| compound | space group | system | functional | remark | result |
|---|---|---|---|---|---|
| Ti2TaSiC4 | P3m1, no. 156 | (11-20) slab, 4.9 Å film | r2SCAN+D3(BJ) | - | density of states within about 0.2 eV of the Fermi level 0.175 states/eV per atom |
| Al3Fe2Ca | Cmcm, no. 63 | neutral N at an interstitial site, 24-atom cell, from the pure elements | HSE06 | doubtful: it includes the strain energy of another functional's geometry | formation energy -0.65 eV |
| Pt3RhZr2Si4 | P-4m2, no. 115 | - | MS-B86bl | - | density of states within about 0.4 eV of the Fermi level 0.243 states/eV per atom |
| NbHf2C3 | P-3m1, no. 164 | neutral Hf vacancy, 24-atom cell | TASK | - | density of states within about 0.4 eV of the Fermi level 0.251 states/eV per atom |
| PdRhFe | P4/nmm, no. 129 | (110) slab, 3.8 Å film | HSE06 | - | spin polarisation near the Fermi level -26.29 %; largest spin moment on one atom 3.667 μB |
| MgCd4S3Se2 | P1 | neutral Mg-on-Cd antisite (next to 3 S and 1 Se), 30-atom cell, from the pure elements | r²SCAN | - | formation energy -1.57 eV |
| full-Heusler Ga2RhLi | - | neutral Li vacancy, 64-atom cell | LDA | - | density of states within about 0.4 eV of the Fermi level 0.385 states/eV per atom |
| ZnCu2O3 | Pmmn, no. 59 | - | WC | - | density of states within about 0.4 eV of the Fermi level 0.344 states/eV per atom |
| RuP3 | P-1 | Te substituting for P (site 4 of 6), 1 in 36 | r²SCAN | - | lattice constant a 5.925 Å; lattice constant b 5.983 Å; lattice constant c 8.166 Å; mean distance from the doped site to its 4 nearest neighbours 2.460 Å; change in volume per atom 1.880 % |
| CoNi3Cu4 | R3m | - | r²SCAN | - | lattice constant a 2.483 Å; lattice constant c 49.50 Å; density 9.224 g/cm³; mean distance to the nearest neighbour 2.471 Å; shortest distance between two atoms 2.437 Å |
| CrSeBr | Pmmn, no. 59 | atomically thin sheet, 1 layer | r2SCAN+rVV10 | - | ionization energy 6.33 eV |
| Al2BP2As | P3m1, no. 156 | - | PBEsol+D3(BJ) | - | hole mass (harmonic mean over directions) 0.274 m_e |
| BiTlAg2Cl6 | R3, no. 146 | neutral Ag vacancy (site 1 of 2), 30-atom cell | mBEEF | doubtful: the moment doesn't fit the electron count, so bands are partly filled on this k-mesh | net spin moment of the cell 0.681 μB; largest spin moment on one atom 0.155 μB |
| Pd4Mo4WV7 | I4mm, no. 107 | - | HSE06 | - | volume 14.3 Å³/atom |
| CrRb3F6 | Fm-3m, no. 225 | - | vdW-DF | doubtful: it includes the strain energy of another functional's geometry | formation energy -3.12 eV/atom |
| PtNiO3 | R-3, no. 148 | (11-20) slab, 7.7 Å film | r²SCAN | not the ground state | surface energy 1.89 J/m2 |
| Hg3SnS4 | I-42m, no. 121 | - | r²SCAN | - | lattice constant a 6.070 Å; lattice constant c 12.07 Å |
| GaFrS2 | C2/c, no. 15 | - | HSE06 | - | volume 33.3 Å³/atom |
| Si3C | Cmcm, no. 63 | (001) slab, 6.6 Å film | r²SCAN | - | surface energy 1.75 J/m2 |
| Pd7W | I4/mmm, no. 139 | - | r²SCAN | - | lattice constant a 3.927 Å; lattice constant c 15.46 Å |
| Nb2CN | P63/mmc, no. 194 | - | MS-PBEl | - | density of states within about 0.2 eV of the Fermi level 0.358 states/eV per atom |
| Zr3Hf2N4 | P-3m1, no. 164 | (10-11) slab, 8.2 Å film | r2SCAN+SOC | doubtful: it includes the strain energy of another functional's geometry | surface energy 2.20 J/m2 |
| CuPd2Sc3 | P-3m1, no. 164 | - | r2SCAN+SOC | - | density of states within about 0.4 eV of the Fermi level 0.660 states/eV per atom |
| ordered HfSb0.5As0.25P0.25 | P-3m1, no. 164 | - | HISS | - | density of states within about 0.2 eV of the Fermi level 0.172 states/eV per atom |